r2SCAN gives Hf2SiAs3 in P-4m2 a volume per atom of 18 Å³ per atom. r2SCAN predicts that CoRuAlSi in Pmmm has a volume per atom of 12 Å³ per atom. r2SCAN gives PtTi4Te8 in P3m1, no. 156 a net magnetic moment μ of 0.0 μB/atom. r2SCAN gives the (100) surface of Mn13Ge2 in P-1 a work function of 4.4 eV. r2SCAN gives a (110)-oriented surface of orthorhombic Na2CrO4 (no spin) a specific surface energy of 0.4 J/m2. r²SCAN+U+rVV10 gives AgMnAsO4 in Pnma a density of 5.76 g/cm³ and an energy relative to the most stable decomposition products of 24 meV atom⁻¹. r2SCAN gives LaCu2In in Fm-3m, no. 225 a G of 24 GPa and a Young's modulus (Y) of 65 GPa. PBEsol gives a (0001)-oriented surface of NaPt8 in P-3m1, no. 164 a work function of 3.9 eV. r²SCAN+U gives Fe3O2(BO3) in Pbam a density of 4.76 g/cm³ and an energy relative to the most stable decomposition products of -23 meV atom⁻¹. In the lab, Fe3O2(BO3) (Pbam) shows a density of 4.7 g/cm³ (paigeite). HSE06 predicts that SrGa2O4 in I-4 has a theoretical minimum direct energy gap of 4.85 eV. r²SCAN+rVV10 gives Pr2TeSe2 in I-42d, no. 122 a bulk modulus K of 57 GPa. r2SCAN gives ScZrNi6 in P-6m2, no. 187 a G of 69 GPa and a Young's modulus (Y) of 183 GPa. r2SCAN gives Ba3Pt4Au11 in P-62m, no. 189 a net magnetic moment μ of 0.0 μB/atom. r²SCAN+rVV10 gives Cu3ScTe3 in Imm2, no. 44 a G of 28 GPa and a Young's modulus (Y) of 71 GPa. r2SCAN gives a (010)-oriented surface of VRu2Ir in Cmcm, no. 63 a specific surface energy of 2.8 J/m2. r2SCAN predicts that KPb3SnV3O12 in P-3, no. 147 has a volume per atom of 17 Å³ per atom. r²SCAN+U gives MoTeO6 in P21/c a volume per atom of 12 Å³ per atom. r²SCAN+rVV10 predicts that Ca4BiO6 in R3, no. 146 has a net magnetic moment μ of 0.0 μB/atom. r²SCAN+rVV10 gives Ge7SiO16 in Cmmm a volume per atom of 9 Å³ per atom. r²SCAN, against HSE06's band edges gives a H interstitial defect (H_i) in BaHfGe3O9 in P-6c2, no. 188 a donor transition level below the conduction band minimum of 1.47 eV, an energy of the defect's acceptor level (E_VBM = 0) of 4.08 eV, an energy separation between the deepest defect level and the nearest band edge of 1.47 eV and a formation energy of H_i⁺ at the VBM relative to H2 gas of -2.41 eV. r²SCAN+rVV10 gives Tl2VO4(AsO4) in I-4, no. 82 a volume per atom of 12 Å³ per atom. PBEsol gives Ba3Ga3VSi2O14 in P321 a net magnetic moment μ of 0.0 μB/atom. DD-RSH-CAM with spin-orbit coupling gives ZnSc3Ga5TiO15 in C2/m, no. 12 a theoretical DD-RSH-CAM minimum direct gap minus fundamental gap of 0.00 eV. r2SCAN gives HfV2N3 in C2/m a net magnetic moment μ of 0.0 μB/atom.